With hybrid DFT (HSE06), we obtain for niobium monosulfide in P63/mmc (wurtzite input cell) (remark: doubtful) a density of electronic states g(E) within roughly 0.2 eV on either side of the Fermi level of 0.768 states/eV per atom. Calculations on Sb3GaN4 in P3m1 (with the lattice vectors of In3GaN4) with DFT-LDA yield a density of electronic states g(E) within roughly 0.2 eV on either side of the Fermi level of 0.411 states/eV per atom. With hybrid DFT (HSE06), we obtain for YNi4Cd in F-43m ((001) biaxial strain, ε = +1%) a density of electronic states g(E) within roughly 0.2 eV on either side of the Fermi level of 0.364 states/eV per atom. With DFT (r2SCAN), we obtain for titanium tritelluride in P4/mmm ((110) biaxial strain, ε = +1%) a density of electronic states g(E) within roughly 0.2 eV on either side of the Fermi level of 0.498 states/eV per atom, a mean magnitude of the group velocity on the Fermi surface of 7.714 10⁵ m/s, a spin polarization near the Fermi level of 47.58 %, a highest spin moment of any atom of 1.645 μ_B, an E_strain of 2.499 meV per atom and an avg. in-plane stress (+ = tension) of 1.361 GPa. With DFT (PBEsol), we obtain for Pd6NiBi in P4/mmm (+2% [001] uniaxial strain) a density of electronic states g(E) within roughly 0.2 eV on either side of the Fermi level of 1.443 states/eV per atom, a spin polarization near the Fermi level of -42.47 %, a highest spin moment of any atom of 0.723 μ_B, a uniaxial magnetocrystalline anisotropy constant Ku (positive for easy axis) of -0.554 MJ/m³, an orbital magnetic moment of the most magnetic element of 0.095 μ_B and an E_strain of 1.109 meV per atom. With hybrid DFT (HSE06), we obtain for AuCo2InSn4 in P-3m1 a density of electronic states g(E) within roughly 0.2 eV on either side of the Fermi level of 0.383 states/eV per atom. With r²SCAN-L, we obtain for HfFeNiSi2 in I-4m2 a density of electronic states g(E) within roughly 0.2 eV on either side of the Fermi level of 0.543 states/eV per atom. Calculations on Ni2CoAl3 in Cmmm with BEEF-vdW yield a density of electronic states g(E) within roughly 0.2 eV on either side of the Fermi level of 0.572 states/eV per atom. With hybrid DFT (HSE06), we obtain for TiCrP8 in C2 a density of electronic states g(E) within roughly 0.2 eV on either side of the Fermi level of 0.190 states/eV per atom, a spin polarization near the Fermi level of -87.69 % and a highest spin moment of any atom of 2.038 μ_B. Calculations on CuNi2Se4 in C2/m with DFT (r2SCAN) yield a density of electronic states g(E) within roughly 0.2 eV on either side of the Fermi level of 0.584 states/eV per atom. With rev-vdW-DF2, we obtain for 6R-tantalum diselenide in R3m a density of electronic states g(E) within roughly 0.2 eV on either side of the Fermi level of 0.626 states/eV per atom. Calculations on MnMo in P4/nmm with PBEsol+SOC (remark: not the ground state) yield a density of electronic states g(E) within roughly 0.2 eV on either side of the Fermi level of 1.110 states/eV per atom, a highest spin moment of any atom of 1.479 μ_B and a maximum absolute m_orb over all atomic sites of 0.005 μ_B.